r2SCAN predicts that MgCoNiGa (F-43m, cubic) has an unscreened Drude plasma frequency ħω_p of 4.49 eV, a lowest plasmon frequency of 15.95 eV, a −Re(ε)/Im(ε) at a wavelength of 633 nm of 0.41, a solar absorptance at zero transmittance of 43 %, a luminous transmittance of a 10 nm thick film of 31 % and an average imaginary part of the interband relative permittivity (800–2500 nm) of 25.
r2SCAN gives Ca3Pt2Si4 (C2/m, monoclinic) an unscreened Drude plasma frequency ħω_p of 3.91 eV, a minimum unscreened plasma energy over polarizations of 2.67 eV, a lowest plasmon frequency of 15.10 eV, a −Re(ε)/Im(ε) at a wavelength of 633 nm of 0.15, a solar absorptance at zero transmittance of 48 % and a luminous transmittance of a 10 nm thick film of 38 %.